| compound | symmetry | case | method | remark | result |
|---|---|---|---|---|---|
| monoclinic BaSeS (010) surface | #9 | d_slab = 9.8 Å | PBEsol+D3(BJ) | doubtful: it includes the strain energy of another functional's geometry | γ_surf 0.75 J m⁻² |
| LiZn | - | (111)-oriented slab, thickness ~14 Å, Cu replacing the outermost Li atoms | DFT-PBEsol | - | workfunction 4.39 eV |
| tetragonal AlInP2 | #115 | - | DFT-PBEsol | - | Debye characteristic temperature from elastic data 375.3 K |
| GeSi2N4 | P21/m | (010) surface, 7.4 Å film | HSE06@PBE | - | theoretical E_g (direct) 2.245 eV |